DFT results

At the r²SCAN+rVV10 level, MgCd2ZnS4 [I-4] shows a bulk modulus B$_0$ of 66 GPa.

At the r²SCAN+rVV10 level, platinum dibismuthide [P31m] shows a bulk modulus B$_0$ of 55 GPa.

According to DFT-r2SCAN, CsBaHf$_6$N$_9$ (cesium barium hafnium nitride) [P312] has a bulk modulus B$_0$ of 145 GPa.

According to DFT-r2SCAN, MgGeSeCl2 [P3m1] has a bulk modulus B$_0$ of 15 GPa.